Calculated properties

We ran r²SCAN on the B-F pair (B_Si–Fᵢ) in Si (silicon) (charge 0, C1 but nearly Cs symmetry, atom: the defect's F, with 2 Si as neighbours) and found that its ωE (stiffest axis, all other atoms clamped) is 546 cm-1, its middle principal Einstein frequency of the atom with the rest of the lattice held fixed is 117 cm-1 and its lowest principal Einstein frequency of the atom with the rest of the lattice held fixed is 114 cm-1.
We ran r²SCAN + Landauer transport on substitutional P on Ru sites at the Σ3 (112)[11̄0] STGB in CsCl-structured RuAl (segregant areal density 1.15 nm^-2) (remark: this method missed its lab check on pure metals' clean boundaries; may not be converged) and found that its solute contribution to the specific grain boundary resistance is 0.348 fΩ m², its RA product is 1.00 fΩ m², its average electron reflection coefficient is 57.7 % and its Landauer–Büttiker conductance per unit area is 0.5754 ×10¹⁵ S/m².